crystal, space group, system, functional, remark, result
wurtzite GaN, P63mc, "Cd on Ga's site next to a vacancy of Ga, net spin 0 μB at charge 0 and 1 μB at charge -1, in a metastable form at charge -1", r2SCAN + one-dimensional multiphonon theory with HSE06 coupling, "the same atoms are lower as another defect; a lower electronic state was found; other routes probably dominate; such values missed their lab check badly, and real capture can be far faster", "hole trapping cross-section at 300 K, direct multiphonon mechanism, trap charge -1 before capture 5.5e-16 cm²"
interstitial oxygen close to the interface between Al2O3 and Al0.25Ga0.75N(0001), -, "4.8 Å into the Al0.25Ga0.75N from interface 1, the Ga face, (0001), of Al0.25Ga0.75N against Al2O3, bonded to 2 Al + 2 Ga at charge +2, bonded to 3 Al at charge -2", r2SCAN, one site in one model; includes a wider rearrangement of the stack; the defect moves or rebonds away from this site; the same calculation in HSE06 missed its lab check, "ε(+2/0) − E_VBM, Al0.25Ga0.75N 0.69 eV; ε(0/-2) − E_VBM, Al0.25Ga0.75N 2.48 eV"
a-In–Ga–Zn–O with cation ratio In:Ga:Zn = 3:2:1, -, "In atom (with a share of the trapped electrons; neighbours O at 2.12, 2.21, 2.22 and 2.34 Å; H at 2.11 Å; nearest metal Ga at 2.53 Å; 1.82 Å from the defect) at an O vacancy holding one H (charge -1; as H on metal; the missing O was bonded to 2 In and 1 Ga; nearest metals Ga at 1.7 Å, In at 1.8 Å, In at 2.2 Å, Ga at 3.1 Å and Ga at 3.4 Å)", HSE06 ΔSCF on r2SCAN geometries, "not checked against measurements; a learned potential made the glass; it may ionize in a larger cell; metals trap two of the electrons, and in HSE06 such forms are almost never as stable as charge +1; without the cell's charged background, about 0.2 eV higher per unit of positive charge", In 3d core-level shift (CLS) from the mean In binding energy in the pristine film -0.55 eV
clean GaAs(110) surface with an adsorbed Pd_2 cluster, -, adsorbed without reacting with the surface, rev-vdW-DF2, the same calculation in r2SCAN+rVV10 missed its lab check; an atom lies within the surface, energy of the heaped or upright form relative to the flat-lying form 0.61 eV
TaSi2, P6222, "P migration by the interstitial mechanism, on the way P takes a site of Si and pushes that atom out, in the fastest direction, along [001], under 1 bar of P2, as if the solution stayed dilute and no compound formed", RPBE + harmonic transition-state theory on rescaled r2SCAN geometries and vibrations, "not checked against measurements; one saddle of the network is mostly a move of host atoms, with an assumed prefactor", log₁₀[Φ/(atoms m⁻¹ s⁻¹)] at 100 °C -37.3; log₁₀[Φ/(atoms m⁻¹ s⁻¹)] at 400 °C -13.1; log₁₀[Φ/(atoms m⁻¹ s⁻¹)] at 800 °C -1.8
"ZnO, layered hexagonal, buckling suppressed by constraint, Ga dopant on 12.5% and compensating V_cation on 6.25% of cation sites", -, "zero stress, one Zn39Ga6O48 special quasirandom structure (SQS)", HSE06 on r2SCAN+rVV10 geometries, this method missed its lab check, theoretical energy band gap (counting any defect levels) 2.80 eV
C, Fd-3m, "Sb substituting for C at an intrinsic stacking fault (ISF) on (111), defect charge 0, associated carrier present (high-doping regime), vs. its site in the bulk", r2SCAN (VASP), not checked against measurements, "relative energy of the site with local hexagonal stacking at a distance of 0.3 Å from the middle of the fault -0.615 eV; relative energy of the site with local hexagonal stacking at a distance of 1.8 Å from the middle of the fault -0.204 eV; E_seg (cubic stacking, 2.3 Å from the fault midplane) -0.199 eV; E_seg (cubic stacking, 3.9 Å from the fault midplane) 0.183 eV; E_seg (cubic stacking, 10.1 Å from the fault midplane) 0.002 eV"
"adsorbed Ta monomer on compressively strained Cu(100) (3%, biaxial)", -, -, transition-state theory on RPBE with r2SCAN+rVV10's prefactor, not checked against measurements; functionals disagree on its spin, hop frequency per pathway in the easiest direction at 25 °C 5.8 s⁻¹; hop frequency per pathway in the easiest direction at 100 °C 1300 s⁻¹; hop frequency per pathway in the easiest direction at 250 °C 600000 s⁻¹; hop frequency per pathway in the easiest direction at 400 °C 1.8e+07 s⁻¹
H interstitial in 4:1:1 (In:Ga:Zn) amorphous In-Ga-Zn oxide, -, "number of atoms: 174, sample index: 1", DD-PBE0 + transition-state theory with r2SCAN prefactors, "a learned potential made the glass; the activation energy is too high, to judge by measurements", "Arrhenius pre-exponential of the diffusivity as log10(D0 in cm²/s), q = +1, T = 100–400 °C -0.9"
"TaCl5 adsorbed on bare θ-TaN(0001), ending in Ta", -, "molecular adsorption, coverage 1.12 nm⁻²", r2SCAN+rVV10, "partly dissociated, with a bond stretched by over 18%; the surface is metastable, as it has a lower form; at best metastable, as a reacted form is lower in r2SCAN+rVV10", "E_def,surf 0.22 eV; adsorbate distortion energy 3.35 eV; interaction energy of the deformed adsorbate and surface -8.78 eV; nonlocal correlation contribution to the adsorption energy (dispersion) -0.90 eV; ZPE change on adsorption 0.01 eV; top harmonic vibrational wavenumber of the adsorbate 335 1/cm"
monoclinic ZrO2, P21/c, "La on Zr's site next to Si on Zr's site, charge -1, atom: O with 1 Si at 1.67 Å, 1 Zr at 2.15 Å and 1 La at 2.39 Å, 1.7 Å from the defect", r2SCAN, -, QTAIM atomic charge of O in the ground state -1.49 e; shift in the QTAIM atomic charge of O from its value in the defect-free crystal -0.19 e
rutile TiO2, -, "Tc replacing Ti, charge 0, spin 3/2, about D2h symmetry, nucleus: O with 2 Ti at 1.95 Å and 1 Tc at 2.00 Å, 2.0 Å from the atom with the most spin, mean of 2 alike", r2SCAN on HSE06 geometries, -, e²qQ/h for ¹⁷O -2.66 MHz; Voronoi spin population of the atom 0.066 electrons